| Compound | Symmetry | System | Theory | Remark | Result |
|---|---|---|---|---|---|
| gas-phase dissociative ionization e⁻ + TaCl5(NMe3) → TaCl5 + NMe3⁺ + 2 e⁻ | - | - | PBE0-D3(BJ)//ωB97X-D3(BJ) | not checked against measurements | thermochemical threshold at 0 K 8.58 eV |
| tetragonal (P42/nmc) HfO2 with Ca on 3.12% of the cation sites and Nb on 6.25% of the cation sites | - | stress-free, one quasi-random Hf29Nb2CaO64 cell | PBEsol | not checked against measurements; the tetragonal cell is distorted, and is tetragonal only on average | mean high-frequency relative permittivity 5.26 |
| anatase TiO2 | I41/amd | Al on Ti's site, charge 0, spin 1/2, about Cs symmetry, nucleus: Al with 6 O at 1.85 to 1.94 Å, part of the defect, 1.94 Å from the atom with the most spin | PBEsol on HSE06 geometries | a lower, rearranged state exists | ²⁷Al CQ 0.82 MHz; net spin within the atom's Voronoi cell -0.006 electrons |
| pristine Ru(0001) | - | reaction [C6H15O3Si]* + HfI4 → I* + [C6H15O3Si]HfI3* at a full inhibitor layer of trimethoxy(propyl)silane (bound by Si(nPr)(OMe)3 → SiC6H15O3* + ½ H2; 1.9 per nm²), 1.57 nm² supercell | rev-vdW-DF2//r2SCAN+rVV10 | not checked against measurements; the top may be a constrained point on the way into the layer | transition-state energy referenced to the reactants at infinite separation -0.42 eV |
| transition state in the aqueous cleavage of the Ge-H bond of GeH(GeH3)2-H (a cluster model of germanium) by HF2⁻ | - | 1 further explicit water, etchant at 1 mol/L, direct path with no adduct; at this point: Ge-F forms, Ge-H breaks and H transfer | B3LYP-D4/C-PCM | - | Ge(central)–H(leaving) bond length 1.894 angstrom; abs(ν_imag) 333 cm⁻¹; germanium–fluorine separation along the forming bond 1.996 angstrom; entering group–reaction centre–leaving group angle 176 degrees |
| splitting of chemisorbed Al(CH2CHCH2) into a aluminum adatom and adsorbed CH2CHCH2 on RhAl(110) with a mixed aluminum/rhodium termination | - | - | RPBE//rev-vdW-DF2 | this method puts whole depositions too far uphill | reaction energy for separately adsorbed reactants and products 0.44 eV |
| bare NiAl(110) surface | - | Ti atom (bonded to 4 Br, and to Ni of the surface) of intact adsorbed TiBr4, adsorbed at an areal density of 1.08/nm² | RPBE ΔSCF on r2SCAN+rVV10 geometries | not checked against measurements; less sure for a transition metal in a compound | ΔBE(Ti 2p3/2) vs. Ti bonded to 4 Br in gas-phase TiBr4, after adding the work function Φ of the adsorbate-free surface -4.22 eV |
| reaction Ni(dmap)* + O* → Ni(CH3N(CH3)CH2C(CH3)O)* + OH* on Ni(111) | - | dmap: 1-dimethylamino-2-propoxide | RPBE//rev-vdW-DF2 | - | E_act vs. separately adsorbed reactants 1.27 eV |
| Al2O3 on InGaZn4O7 (both amorphous) | - | Al atom (bonded to 3 O at 1.72 to 1.77 Å and 1 F at 1.84 Å; bonded to the added F; 0.4 Å into the amorphous InGaZn4O7 from the interface) at an O vacancy with added 2 F (charge 0; 0.9 Å into the amorphous Al2O3 from the interface) in a stack | HSE06 ΔSCF | atoms' shifts narrowly missed their lab check; one small model of the interface; the frozen core made Al's shifts 12% off in test molecules | ΔEB(Al 2p) relative to the same atom in the defect-free system 0.82 eV |
| 5-layer stack of BN in Ab Ca Ab Bc Cb stacking | - | site order: bottom to top, uppercase = anion | r2SCAN+rVV10 | not checked against measurements | VBM relative to the vacuum level above (at 0.95 of the way from Γ to K) -5.890 eV; VBM weight on layer 1 from the bottom 14 %; VBM weight on layer 2 from the bottom 78 %; VBM weight on layer 3 from the bottom 7 %; VBM weight on layer 4 from the bottom 0.00 %; VBM weight on layer 5 from the bottom 0.00 % |
| the gas-phase reaction BiH2(NMe2) → BiH + HNMe2 | - | - | PBE0-D3(BJ) | not checked against measurements; the products need a change of spin | one-step enthalpic barrier at 298 K 127.7 kJ mol⁻¹; one-step activation entropy at 298 K and 1 bar -3 J/(mol K) |
| unimolecular decomposition of the free IrF5 cation to F + IrF4⁺ | - | - | ωB97M-V//ωB97X-D3(BJ) | not checked against measurements; includes a large, rough spin-orbit shift; a ground state's spin is unsure | fragmentation energy at 0 K 1.87 eV |
| bare Mo(110) surface | - | S atom (bonded to 4 Mo of the surface) of reacted H2S (split into S (on Mo) and 2 × H (on Mo)), adsorbed at an areal density of 0.89/nm² | r2SCAN+rVV10 | other products may be lower | shortest adsorbate–surface S–Mo distance 2.39 angstrom; longest S–Mo bond length to the surface 2.75 angstrom; z − z(top heavy atom of the adsorbate-free surface) 1.7 angstrom |
| non-crystalline InGaZnO4 | - | O atom (bonded to 2 In and 1 Ga; 3.87 Å from the defect) at an O vacancy (charge +2; the missing O was bonded to 3 In; nearest metals In at 2.1 Å, In at 2.2 Å, In at 2.2 Å, Zn at 3.0 Å and In at 3.2 Å) | HSE06 on r2SCAN geometries | such values missed their lab check; a learned potential made the glass | ¹⁷O quadrupole coupling constant (C_Q) 5.94 MHz |
| amorphous In-Ga-Zn oxide (In:Ga:Zn = 2:1:2) | - | O atom (of a hydroxyl; neighbours Zn at 1.94 Å (which has 4 O), In at 2.06 Å (5 O); H at 0.979 Å; 0.98 Å from the defect) at interstitial H (charge +1; as a hydroxyl; nearest metals Zn at 2.5 Å, Zn at 2.5 Å, Zn at 2.5 Å, In at 2.6 Å and In at 2.7 Å), 1 eV broadening, energy scale calibrated to ZnO's measured peak | r2SCAN with half a core hole | such values missed their lab check; a learned potential made the glass; the structure isn't a minimum in HSE06 | O K-edge onset energy (σ = 0.25 Mb) 533.06 eV; intensity-weighted mean energy of the O K-edge absorption (528–548 eV) 540.42 eV; O K-edge XAS peak position (1st of 3 peaks) 537.4 eV; energy of the 2nd of 3 maxima in the oxygen K-edge X-ray absorption spectrum 540.4 eV; energy position of peak 3 of 3 in the O K-edge absorption spectrum 543.8 eV |
| amorphous 2:2:1 indium-gallium-zinc oxide | - | O atom (bonded to 2 In and 1 Ga; 3.04 Å from the defect) at interstitial H (charge +1; as a hydroxyl; nearest metals Ga at 2.5 Å, Zn at 2.6 Å, In at 2.8 Å, In at 2.8 Å and In at 3.0 Å) | HSE06 on r2SCAN geometries | such values missed their lab check; a learned potential made the glass | ¹⁷O quadrupole coupling constant (C_Q) 5.82 MHz |
| amorphous 1:1:4 indium-gallium-zinc oxide | - | Ga atom (bonded to 4 O; 3.74 Å from the defect) at an O vacancy (charge 0; the missing O was bonded to 2 In and 2 Zn; nearest metals In at 1.8 Å, In at 2.2 Å, Zn at 2.4 Å, Zn at 3.0 Å and Zn at 3.4 Å) | LAK on r2SCAN geometries | such values missed their lab check; a learned potential made the glass; it may ionize in a larger cell | quadrupole interaction constant C_Q of the ⁷¹Ga nucleus 13.5 MHz |
| reaction Rh(MeCp)* → Rh* + (MeCp)* on Rh(211) | - | - | r2SCAN+rVV10//rev-vdW-DF2 | the same calculation in rev-vdW-DF2 missed its lab check; the slab's lower magnetic state isn't used | activation barrier relative to the adsorbed reactant 0.50 eV |
| the reaction cyclo[CH(SiH)CHCHCHCH]* → cyclo[CH(Si)CHCHCHCH]* + H* on Si-terminated Mo3Si(110) | - | - | RPBE//rev-vdW-DF2 | the top lies below the separated reactants or products | activation barrier relative to the adsorbed reactant 0.22 eV |
| rutile TiO2 | - | (101) film strained 25% of the way to the lattice of MoO2, space group P1 | DD-PBE0 on r2SCAN+rVV10 geometries | not checked against measurements; its symmetry isn't settled | theoretical VBM–CBM gap 3.04 eV |
| anti-CdI2-type silver subfluoride | - | - | RPBE + Boltzmann transport with electron-phonon scattering | the same calculation in r2SCAN missed its lab check on Hall coefficients for a constant mean free path; so anisotropic that a polycrystal's value can lie far from the mean | ordinary low-field Hall coefficient RH for B ∥ a at 295 K (negative for electrons) -6.10 ×10⁻¹⁰ m³/C; ordinary Hall resistivity per unit field ρH/B at 295 K for weak B along c (negative for electron-like conduction) -2.82 ×10⁻¹⁰ m³/C; direction-averaged ordinary low-field Hall coefficient RH at 295 K (negative for electrons) -5.01 ×10⁻¹⁰ m³/C; lattice-scattering-limited Hall mobility at 295 K based on averages over directions 17 cm2/V·s |
| Ni2H | #164 | - | RPBE//rev-vdW-DF2 | not checked against measurements | harmonic ΔG of formation from Ni(s) + H2(g) at 200 °C and 1 bar H2 0.137 eV atom⁻¹; harmonic ΔG of formation from Ni(s) + H2(g) at 300 °C and 1 bar H2 0.156 eV atom⁻¹; harmonic ΔG of formation from Ni(s) + H2(g) at 400 °C and 1 bar H2 0.176 eV atom⁻¹ |
| loss of H⁻ from gaseous RuH2F2⁻ to give RuHF2 | - | - | ωB97M-V//ωB97X-D3(BJ) | not checked against measurements | fragmentation energy at 0 K 3.70 eV |
| the reaction MoO(OH)Br2* → MoO2Br2* + H* on Mo/N-terminated β-Mo2N(001) | - | - | optB88-vdW//rev-vdW-DF2 | this method puts whole depositions too far uphill | reaction energy for separately adsorbed reactants and products -0.75 eV |
| amorphous HfO2 surface bearing 6.7 OH groups per nm² | - | tetrakis(tert-butoxo)hafnium adsorbed on a full inhibitor layer of trimethoxy(propyl)silane (bound by Si(nPr)(OMe)3 + H* → SiC5H13O2* + CH4O; 2.5 per nm²), less one molecule per cell,, 1.19 nm² supercell | optB88-vdW//r2SCAN+rVV10 | not checked against measurements; crowded by its periodic images; one patch of a glass that a learned potential made | adsorption energy for molecular (undissociated) adsorption, negative if favourable -1.58 eV |
| H interstitial at the interface of coherently strained Si0.75Ge0.25 on Si(001) | - | depth 1.3 Å in Si (interface 1), bonded to 2 Si in charge state +1 and to 1 Si in charge state -1 | r2SCAN | one site in one model; the same calculation in HSE06 missed its lab check | (+1/-1) charge transition level above the VBM of Si0.75Ge0.25 0.31 eV |
| amorphous In-Ga-Zn oxide (In:Ga:Zn = 5:1:3) | - | In atom (bonded to 6 O; 2.60 Å from the defect) at interstitial H (charge -1; as a hydroxyl; nearest metals In at 2.5 Å, In at 2.6 Å, In at 2.6 Å, In at 2.7 Å and Zn at 3.4 Å) | r2SCAN | not checked against measurements; a learned potential made the glass; it may ionize in a larger cell; metals trap two of the electrons, and in HSE06 such forms are almost never as stable as charge +1; includes a lasting rearrangement of the glass; without the cell's charged background, about 0.2 eV higher per unit of positive charge; with the core hole its sign may differ | initial-state In 1s core-level binding energy shift relative to the In average in the defect-free film 0.18 eV; initial-state chemical shift of the In 1s XPS binding energy from the same atom's defect-free value 0.26 eV |
| amorphous SiCN:H dielectric whose H atomic fraction is 39% (represented by Si36N22C28H54) | - | reaction Si-H + HF → Si-F + H2 of one molecule with one Si-H bond, attack at Si bearing 1 H, 2 N and 1 C, leaving H attached to 1 Si, at one 1.49 Å bond selected for a low-energy TS | r2SCAN+rVV10 | the glass is a bond-switching model; other bonds change too; the highest of 2 saddles; rough, as the saddle's unstable mode wasn't resolved | transition-state ΔZPE with respect to the free molecule and the bare glass -0.05 eV |
| TiBr4/C54-TiSi2(131) (Si/Ti-terminated, axis convention a < b < c) | - | - | detailed balance with unit sticking on rev-vdW-DF2 | this method missed its lab check on binding energies; some starts fell apart, so it may be short-lived | log10(kd/s⁻¹) for desorption at 200 °C -19.7; log10(kd/s⁻¹) for desorption at 300 °C -13.3; log10(kd/s⁻¹) for desorption at 400 °C -8.8 |
| ScAl7N8 | Cm | W on Al's site, an ordered alloy, on the 2a site with 4 N neighbours at a mean 1.91 Å | HSE06 | - | emission bandwidth at 300 K for electron capture by a center of charge +2 0.62 eV |
| otherwise clean Si(001) surface in its 2×1 reconstruction under +3.0% in-plane strain | - | reaction Cl* + H* → HCl(g) (recombinative desorption) at neighbouring atoms of two dimers in one row (Si-Cl and Si-H), 2.51 nm² surface cell | r2SCAN+rVV10 | a bare dimer is flat rather than buckled in some state; on this stretched face a flat dimer may be lower; the saddle may be that of another motion | ZPE correction to the barrier -0.06 eV |
| IrAl | #221 | randomly distributed Al vacancies, 2.8 defects per 100 lattice sites, i.e. 6% of the Al sublattice, static lattice, directionally averaged | PBEsol + Kubo-Greenwood | not checked against measurements; over 15% unsure, as the sampled cells differ; the extrapolation to zero broadening is over 20% unsure; the cells have too few levels near the Fermi level for a sure extrapolation; may be somewhat high, as the method gives the perfect crystal a resistivity too; spin-orbit coupling, which is left out, would probably raise it | residual (zero-temperature) resistivity 10.7 μΩ-cm; residual electrical resistivity normalized by defect concentration 3.8 μΩ cm per % of sites |